crystal & space group & system & method & remark & result \\
\hline
β-Ga$_2$O$_3$ & - & H-for-O substitution, threefold-coordinated O site (two tetrahedral Ga neighbors), +1 charge state & HSE06 & - & smallest eigenvalue of the on-site force-constant matrix of H 2.1 eV/Å²; intermediate principal on-site spring constant k$_{mid}$ of hydrogen 4.3 eV/Å²; on-site spring constant k$_{max}$ of hydrogen in the direction of greatest stiffness 8.2 eV/Å² \\
OH adsorbed on Br-precovered Mo(110) with 6.2 Br atoms per nm² & - & slab area 1.12 × 10⁻¹⁴ cm² per cell & rev-vdW-DF2 & - & Bader net charge Q$_{ads}$ -0.62 e; work function shift upon adsorption -0.17 eV; ω$_{max}$ of the adsorbate (harmonic) 3599 cm-1 \\
SiO$_2$(101) surface (α-cristobalite) bearing 4.9 OH/nm² as single silanols & - & reaction O-H* + AlMe2(OiPr) → O-AlMe(OiPr)* + CH4 (first ligand exchange), slab model with a 1.63 nm² lateral cell & transition-state theory on rev-vdW-DF2//r²SCAN+rVV10 & r2SCAN+rVV10 missed its lab check on barriers & log10 of the rate constant in s⁻¹ from the adsorbed state at 100 °C 7.3; log10 of the rate constant in s⁻¹ from the adsorbed state at 200 °C 8.7; log10 of the rate constant in s⁻¹ from the adsorbed state at 300 °C 9.5; log10 of the rate constant in s⁻¹ from the adsorbed state at 400 °C 10.1 \\
pyridine adsorbed on bare C54-TiSi2(001) & - & coverage 0.64 × 10¹⁴ cm⁻², molecular state & optB88-vdW & the thin slab distorts; the surface is metastable, as it has a lower form & shortest N_ads–Ti_surf bond distance 2.30 Å \\
Rh & Fm-3m, No. 225 & freestanding 0.44-nm-thick (111)-oriented thin film, 2-monolayer film, J ∥ [1-21], 300 K & PBEsol on rescaled r²SCAN geometries & not checked against measurements; the relaxation wasn't fully converged & ballistic conductance per unit width 11.6 G₀/nm; ballistic conductance per unit cross-sectional area 2.06 ×10¹⁵ S/m²; specific ballistic conductance (G/A) divided by its bulk value 0.887; σ/σ$_{bulk}$ in the constant relaxation time approximation with τ = τ$_{bulk}$ 0.671 \\
the rock-salt TiN(001) / fcc Cu(111) junction & - & listed from the bottom up, matched at 3:5 surface cells, strained by up to 1.7%, each crystal's close-packed rows turned from the last one's by 14° & r²SCAN & an idealized interface & interlayer spacing (between the lower TiN and the upper Cu) 2.40 Å; shortest distance from N atoms in the lower TiN to atoms of the upper Cu slab 2.14 Å; shortest distance from Ti atoms in the lower TiN to atoms of the upper Cu slab 2.63 Å \\
epsilon-Ti2N & P42/mnm & - & PBEsol & not checked against measurements & Sharvin conductance per unit area through the (001) plane 0.822 ×10¹⁵ S/m²; Sharvin conductance per unit area through the (100) plane 0.454 ×10¹⁵ S/m²; Sharvin conductance per unit area through the (110) plane 0.450 ×10¹⁵ S/m²; Sharvin conductance per unit area through the (101) plane 0.746 ×10¹⁵ S/m²; Sharvin conductance per unit area through the (111) plane 0.699 ×10¹⁵ S/m²; ⟨G/A⟩ in the ballistic limit, averaged over all plane normals 0.597 ×10¹⁵ S/m² \\
amorphous InGaZnO4 (cooled at 3 K/ps) & - & O atom (bonded to 2 In, 1 Ga and 1 Zn; 3.87 Å from the defect) at an O vacancy holding one H (charge -1; as H on metal; the missing O was bonded to 1 In, 1 Ga and 2 Zn; nearest metals Zn at 1.6 Å, Zn at 1.9 Å, Ga at 2.2 Å, In at 2.6 Å and Ga at 3.0 Å) & r²SCAN & such values missed their lab check; a learned potential made the glass; metals trap two of the electrons, and in HSE06 such forms are almost never as stable as charge +1 & ¹⁷O QCC (C_Q) -2.46 MHz; electric field gradient asymmetry parameter 0.14 \\
gas-phase dissociative electron attachment e⁻ + Si(CH2tBu)F3 → SiF3⁻ + CH2tBu & - & - & r²SCAN-D4//ωB97X-D3(BJ) & not checked against measurements & 0 K thermochemical limit for the reaction 1.74 eV \\
wurtzite ZnO with Be on 8.33% of the cation sites & - & (0001) film at -1% biaxial strain, one quasi-random Zn44Be4O48 cell & r²SCAN+rVV10 & - & volume per cation 22.18 Å^3; lattice parameter ratio c/a 1.644; ⟨u⟩ 0.3745; mean in-plane stress (tensile positive) -2.4 GPa \\
reaction Ru(EtCp)(dmpd)* → Ru(cyclo[C(CH2CH2)CHCHCHCH])(dmpd)* + H* on Ru(10-11) & - & dmpd: 2,4-dimethylpentadienyl & harmonic transition-state theory on optB88-vdW//rev-vdW-DF2 & the same calculation in rev-vdW-DF2 missed its lab check on barriers & log10 k$_{fwd}$ (s⁻¹) at 200 °C 3.3; log10 k$_{fwd}$ (s⁻¹) at 300 °C 4.8; log10 k$_{fwd}$ (s⁻¹) at 400 °C 5.9; log10 of the backward rate constant in site⁻¹ s⁻¹ at 300 °C and unit coverages -23.7; log10 of the probability of reaction per surface impingement from the gas at 300 °C 0.0 \\
alpha-Al2O3 & R-3c & C on Al's site, charge +3, spin 1, about C1 symmetry, nucleus: O with 3 Al at 1.88 to 2.00 Å, with the most spin, mean of 2 alike & HSE06 & - & ¹⁷O A$_{iso}$ -25.8 MHz; anisotropic part b of the ¹⁷O hyperfine interaction (A∥ = a$_{iso}$ + 2b) -58.2 MHz; ¹⁷O quadrupole coupling constant -11.9 MHz; asymmetry parameter η 0.22; site spin magnetisation (Voronoi-cell integration) 0.749 electrons; s-orbital spin population in the atom's PAW sphere 0.012 electrons \\